First-principles data

When monoclinic C₁₀H₄Br₂N₄S₄ (P2₁/c, No. 14) is calculated with r2SCAN+rVV10, the electrons per atom (filled shells, S 3p) is 3.3, the band centre from the valence band top (filled shells, S 3p) is -4.43 eV, the electrons per atom (filled shells, Br 4p) is 5.0 and the band centre from the valence band top (filled shells, Br 4p) is -3.49 eV.

When CrNbVO6 (P42nm) is calculated with r2SCAN+U, the electrons per atom (filled shells, Cr 3d) is 4.0, the band centre from the valence band top (filled shells, Cr 3d) is -2.45 eV, the electrons per atom (filled shells, Nb 4d) is 2.4, the band centre from the valence band top (filled shells, Nb 4d) is -4.93 eV, the electrons per atom (filled shells, V 3d) is 2.9 and the band centre from the valence band top (filled shells, V 3d) is -3.27 eV.

We ran DFT (r2SCAN) on hexagonal Ca₆Sn₂Ge (P6̄2m, No. 189) and found that its electrons per atom (filled shells, Sn 5s) is 1.7, its band centre from the valence band top (filled shells, Sn 5s) is -6.99 eV, its electrons per atom (filled shells, Sn 5p) is 4.5, its band centre from the valence band top (filled shells, Sn 5p) is -1.47 eV, its electrons per atom (filled shells, Ge 4s) is 1.7 and its band centre from the valence band top (filled shells, Ge 4s) is -8.16 eV.

We ran r2SCAN+U on La2CoSnO6 (C2/m) and found that its electrons per atom (filled shells, Sn 5s) is 0.6, its band centre from the valence band top (filled shells, Sn 5s) is -7.12 eV, its electrons per atom (filled shells, Sn 5p) is 0.8, its band centre from the valence band top (filled shells, Sn 5p) is -4.52 eV, its electrons per atom (filled shells, O 2p) is 5.0 and its band centre from the valence band top (filled shells, O 2p) is -2.77 eV.

We ran DFT (r2SCAN) on MoSn2 (P6222) and found that its electrons per atom (filled shells, Mo 4d) is 5.5, its band centre from the Fermi level (filled shells, Mo 4d) is -2.26 eV, its electrons per atom (filled shells, Sn 5s) is 1.4, its band centre from the Fermi level (filled shells, Sn 5s) is -7.29 eV, its electrons per atom (filled shells, Sn 5p) is 2.5 and its band centre from the Fermi level (filled shells, Sn 5p) is -3.21 eV.

We ran DFT (r2SCAN) on hexagonal YPdTl (P6̄2m, No. 189) and found that its electrons per atom (filled shells, Tl 6p) is 2.2 and its band centre from the Fermi level (filled shells, Tl 6p) is -2.24 eV.

We ran r2SCAN+rVV10 on hexagonal LaRhSb (P6₃/mmc, No. 194) and found that its electrons per atom (filled shells, La 5d) is 2.0, its band centre from the Fermi level (filled shells, La 5d) is -2.25 eV, its electrons per atom (filled shells, La 4f) is 0.2, its band centre from the Fermi level (filled shells, La 4f) is -1.39 eV, its electrons per atom (filled shells, Rh 4d) is 8.5 and its band centre from the Fermi level (filled shells, Rh 4d) is -1.98 eV.

We ran DFT (r2SCAN) on hexagonal ZrTa₂B₆ (P6/mmm, No. 191) and found that its electrons per atom (filled shells, Zr 4d) is 3.1, its band centre from the Fermi level (filled shells, Zr 4d) is -4.76 eV, its electrons per atom (filled shells, Ta 5d) is 3.9, its band centre from the Fermi level (filled shells, Ta 5d) is -4.71 eV, its electrons per atom (filled shells, B 2p) is 2.5 and its band centre from the Fermi level (filled shells, B 2p) is -6.27 eV.

We ran DFT (r2SCAN) on orthorhombic Mg₆RhAu₅ (Cmmm, No. 65) and found that its electrons per atom (filled shells, Rh 4d) is 9.0, its band centre from the Fermi level (filled shells, Rh 4d) is -1.91 eV, its electrons per atom (filled shells, Au 5d) is 9.8 and its band centre from the Fermi level (filled shells, Au 5d) is -5.11 eV.

We ran DFT (r2SCAN) on orthorhombic CeSc₂WO₈ (Cmmm, No. 65) and found that its electrons per atom (filled shells, Ce 5d) is 1.4, its band centre from the valence band top (filled shells, Ce 5d) is -3.26 eV, its electrons per atom (filled shells, Ce 4f) is 0.9, its band centre from the valence band top (filled shells, Ce 4f) is -1.51 eV, its electrons per atom (filled shells, Sc 3d) is 1.1 and its band centre from the valence band top (filled shells, Sc 3d) is -2.84 eV.

We ran DFT (r2SCAN) on monoclinic AgZn₄Ga₅ (C2/m, No. 12) and found that its electrons per atom (filled shells, Ag 4d) is 9.8, its band centre from the Fermi level (filled shells, Ag 4d) is -5.65 eV, its electrons per atom (filled shells, Zn 3d) is 10, its band centre from the Fermi level (filled shells, Zn 3d) is -7.84 eV, its electrons per atom (filled shells, Ga 4s) is 1.3 and its band centre from the Fermi level (filled shells, Ga 4s) is -5.95 eV.

When rhombohedral Ag₇NiF₁₂ (R3̄, No. 148) is calculated with r2SCAN+U, the electrons per atom (filled shells, Ag 4d) is 9.6, the band centre from the Fermi level (filled shells, Ag 4d) is -2.17 eV, the electrons per atom (filled shells, Ni 3d) is 8.1, the band centre from the Fermi level (filled shells, Ni 3d) is -2.83 eV, the electrons per atom (filled shells, F 2p) is 5.7 and the band centre from the Fermi level (filled shells, F 2p) is -4.13 eV.